DFT results

r2SCAN+U+rVV10 predicts that RbAg2MnBr8 (P-1, triclinic) has a DOS at EF of 0.27 per eV per atom and a bare electronic specific heat coefficient γ of 7.6 mJ/(mol K²). r2SCAN+rVV10 gives Sr8AgN2 (C2/m, monoclinic) a DOS at EF of 0.47 per eV per atom and a bare electronic specific heat coefficient γ of 12.1 mJ/(mol K²). r2SCAN+rVV10 gives Ba8AuN2 (C2/c, monoclinic) a DOS at EF of 0.48 per eV per atom and a bare electronic specific heat coefficient γ of 12.5 mJ/(mol K²). DFT (r2SCAN) gives Sr6CaMg2 (C2/m, monoclinic) a DOS at EF of 1.01 per eV per atom and a bare electronic specific heat coefficient γ of 21.42 mJ/(mol K²). DFT (r2SCAN) gives La4PdGa3 (Pmm2, orthorhombic) a DOS at EF of 0.68 per eV per atom and a bare electronic specific heat coefficient γ of 12.80 mJ/(mol K²). DFT (r2SCAN) gives BaCa2Zn (Immm) a DOS at EF of 0.81 per eV per atom and a bare electronic specific heat coefficient γ of 7.68 mJ/(mol K²). DFT (r2SCAN) predicts that Sr4CdZn (P4/mmm, tetragonal) has a DOS at EF of 0.53 per eV per atom and a bare electronic specific heat coefficient γ of 7.50 mJ/(mol K²). DFT (r2SCAN) gives Ba12Au6In (Im-3) a DOS at EF of 0.76 per eV per atom and a bare electronic specific heat coefficient γ of 33.8 mJ/(mol K²).